crystal	symmetry	method	elastic stiffness coefficient c44 [GPa]	polycrystalline Poisson's ratio ν (Hill average)	polycrystalline longitudinal elastic wave velocity vl [km/s]	polycrystalline transverse sound velocity [km/s]	elastic Debye temperature θD [K]
ZnCuY2As2O2	P-4m2, no. 115	MACE-MPA-0 (machine-learned potential)	28.38	0.324	4.867	2.483	323.9
Cu3Mg2Si	R-3m, no. 166	MACE-MPA-0 (machine-learned potential)	49.86	0.259	5.756	3.281	445.7